Computed values

According to HSE06+SOC, Al0.125Ga0.875As0.875Sb0.125/GaAs0.6875Sb0.3125 on GaAs(001) has a conduction band offset ΔEc (positive if lower in Al₀.₁₂₅Ga₀.₈₇₅As₀.₈₇₅Sb₀.₁₂₅) of -0.0184 eV, a valence band offset ΔEv (positive if lower in GaAs₀.₆₈₇₅Sb₀.₃₁₂₅) of -0.325 eV, a theoretical Eg(Al₀.₁₂₅Ga₀.₈₇₅As₀.₈₇₅Sb₀.₁₂₅) of 1.25 eV and a theoretical Eg(GaAs₀.₆₈₇₅Sb₀.₃₁₂₅) of 0.909 eV.
According to r2SCAN+rVV10 with HSE06 band edges, CaTiO₃(010)/Ba₂TiSi₂O₈(100) has a valence band offset ΔEv (positive if lower in Ba₂TiSi₂O₈) of 1.15 eV and a conduction band offset ΔEc (positive if lower in Ba₂TiSi₂O₈) of -0.787 eV.
According to r2SCAN with HSE06 band edges, amorphous SiO₂ covered by HfNi (remark: a learned potential made the glass; doubtful) has a Schottky barrier height for holes of 5.47 eV.
According to r2SCAN+rVV10, Pm-3m LaCd(110) on P63/mmc InSe(0001), fit 2 (remark: this method failed a lab check: work of separation) has an ideal work of separation of 1.29 J m⁻².